InGaZnO4 in a low-density amorphous state at 5.53 g/cm³, O atom (of those within 4 Å) whose 1s level changes most at interstitial H (charge -1) / LAK ΔSCF on r2SCAN geometries (remark: not checked against measurements; a learned potential made the glass; some sites include a lasting rearrangement of the glass; most sites probably have a lower form) / O 1s XPS BE shift variability between sites (1 SD, n = 31): 0.33 eV
amorphous In-Zn oxide (In:Zn = 1:3), O atom (of those within 4 Å) whose 1s level changes most at an O vacancy holding one H (charge +1) / r2SCAN ΔSCF (remark: not checked against measurements; a learned potential made the glass; some sites aren't minima in HSE06; some sites include a lasting rearrangement of the glass) / O 1s XPS BE shift variability between sites (1 SD, n = 12): 0.35 eV
In-Ga-Zn oxide (amorphous, 1:4:1 metal atomic ratio), O atom (of those within 4 Å) whose 1s level changes most at an O vacancy (charge +2) / LAK ΔSCF on r2SCAN geometries (remark: not checked against measurements; a learned potential made the glass; some sites include a lasting rearrangement of the glass) / O 1s XPS BE shift variability between sites (1 SD, n = 8): 0.60 eV
In-Ga-Zn oxide (amorphous, 4:1:1 metal atomic ratio), O atom (of those within 4 Å) whose 1s level changes most at an O vacancy holding one H (charge -1; with two electrons trapped on metals) / r2SCAN ΔSCF (remark: not checked against measurements; a learned potential made the glass; most sites may ionize in a larger cell; some sites aren't minima in HSE06; some sites include a lasting rearrangement of the glass; most sites are probably less stable than at charge +1) / O 1s XPS BE shift variability between sites (1 SD, n = 10): 0.31 eV
In-Ga-Zn oxide (amorphous, 10:1:1 metal atomic ratio), hydroxyl's O at interstitial H (charge -1; with two electrons trapped on metals) / r2SCAN ΔSCF (remark: a learned potential made the glass; most sites may ionize in a larger cell; some sites aren't minima in HSE06; most sites include a lasting rearrangement of the glass; most sites are probably less stable than at charge +1) / O 1s XPS BE shift variability between sites (1 SD, n = 17): 0.48 eV
In-Ga-Zn oxide (amorphous, 2:1:1 metal atomic ratio), O atom (of those within 4 Å) whose 1s level changes most at an O vacancy (charge +2) / r2SCAN ΔSCF (remark: not checked against measurements; a learned potential made the glass; some sites aren't minima in HSE06; some sites include a lasting rearrangement of the glass) / O 1s XPS BE shift variability between sites (1 SD, n = 26): 0.40 eV
amorphous In-Ga-Zn oxide (In:Ga:Zn = 2:1:2), hydroxyl's O at an O vacancy holding two H (charge +2) / r2SCAN ΔSCF (remark: a learned potential made the glass; some sites aren't minima in HSE06) / O 1s XPS BE shift variability between sites (1 SD, n = 4): 0.30 eV
amorphous In-Zn oxide (In:Zn = 5:1), O atom (of those within 4 Å) whose 1s level changes most at an O vacancy holding one H (charge +1) / LAK ΔSCF on r2SCAN geometries (remark: not checked against measurements; a learned potential made the glass) / O 1s XPS BE shift variability between sites (1 SD, n = 6): 0.33 eV
In-Ga-Zn oxide (amorphous, 5:1:3 metal atomic ratio), O atom (of those within 4 Å) whose 1s level changes most at an O vacancy holding one H (charge +1) / HSE06 ΔSCF on r2SCAN geometries (remark: not checked against measurements; a learned potential made the glass; some sites aren't minima in HSE06; some sites include a lasting rearrangement of the glass) / O 1s XPS BE shift variability between sites (1 SD, n = 12): 0.39 eV
In-Ga-Zn oxide (amorphous, 1:2:1 metal atomic ratio), O atom (of those within 4 Å) whose 1s level changes most at an O vacancy (charge +2) / LAK ΔSCF on r2SCAN geometries (remark: not checked against measurements; a learned potential made the glass; some sites include a lasting rearrangement of the glass) / O 1s XPS BE shift variability between sites (1 SD, n = 16): 0.43 eV
amorphous gallium-zinc oxide (1:1 Ga:Zn), O atom (of those within 4 Å) whose 1s level changes most at interstitial H (charge -1) / r2SCAN ΔSCF (remark: not checked against measurements; a learned potential made the glass; some sites include a lasting rearrangement of the glass; most sites probably have a lower form) / O 1s XPS BE shift variability between sites (1 SD, n = 8): 0.37 eV
In-Ga-Zn oxide (amorphous, 1:1:4 metal atomic ratio), O atom (of those within 4 Å) whose 1s level changes most at an O vacancy holding one H (charge -1; with two electrons trapped on metals) / HSE06 ΔSCF on r2SCAN geometries (remark: not checked against measurements; a learned potential made the glass; most sites may ionize in a larger cell; some sites include a lasting rearrangement of the glass; most sites are probably less stable than at charge +1) / O 1s XPS BE shift variability between sites (1 SD, n = 12): 0.57 eV
amorphous indium-zinc oxide (2:1 In:Zn), O atom (of those within 4 Å) whose 1s level changes most at interstitial H (charge -1) / HSE06 ΔSCF on r2SCAN geometries (remark: not checked against measurements; a learned potential made the glass; some sites aren't minima in HSE06; most sites probably have a lower form) / O 1s XPS BE shift variability between sites (1 SD, n = 8): 0.29 eV
In-Ga-Zn oxide (amorphous, 4:2:3 metal atomic ratio), O atom (of those within 4 Å) whose 1s level changes most at an O vacancy (charge +2) / LAK ΔSCF on r2SCAN geometries (remark: not checked against measurements; a learned potential made the glass; some sites aren't minima in HSE06; some sites include a lasting rearrangement of the glass) / O 1s XPS BE shift variability between sites (1 SD, n = 21): 0.58 eV
amorphous indium-gallium oxide (3:1 In:Ga), hydroxyl's O at interstitial H (charge -1; with two electrons trapped on metals) / LAK ΔSCF on r2SCAN geometries (remark: a learned potential made the glass; most sites may ionize in a larger cell; some sites aren't minima in HSE06; some sites include a lasting rearrangement of the glass; most sites are probably less stable than at charge +1) / O 1s XPS BE shift variability between sites (1 SD, n = 15): 0.47 eV
amorphous In-Ga-Zn oxide (In:Ga:Zn = 3:1:2), hydroxyl's O at interstitial H (charge -1; with two electrons trapped on metals) / HSE06 ΔSCF on r2SCAN geometries (remark: a learned potential made the glass; most sites may ionize in a larger cell; some sites aren't minima in HSE06; some sites include a lasting rearrangement of the glass; most sites are probably less stable than at charge +1) / O 1s XPS BE shift variability between sites (1 SD, n = 20): 0.52 eV
In-Ga-Zn oxide (amorphous, 5:1:6 metal atomic ratio), O atom (of those within 4 Å) whose 1s level changes most at an O vacancy (charge +2) / LAK ΔSCF on r2SCAN geometries (remark: not checked against measurements; a learned potential made the glass; some sites aren't minima in HSE06; some sites include a lasting rearrangement of the glass) / O 1s XPS BE shift variability between sites (1 SD, n = 16): 0.51 eV
In-Ga-Zn oxide (amorphous, 3:2:1 metal atomic ratio), O atom (of those within 4 Å) whose 1s level changes most at interstitial H (charge -1) / r2SCAN ΔSCF (remark: not checked against measurements; a learned potential made the glass; some sites aren't minima in HSE06; some sites include a lasting rearrangement of the glass; most sites probably have a lower form) / O 1s XPS BE shift variability between sites (1 SD, n = 7): 0.50 eV